CoCp2 adsorbed on bare α-quartz SiO2(0001), closed by siloxane bridges, 0.70 intact molecules per nm²
functional: HSE06-D3//r²SCAN+rVV10
remark: not checked against measurements
electronic adsorption energy ΔE_ads, exothermic negative: -0.53 eV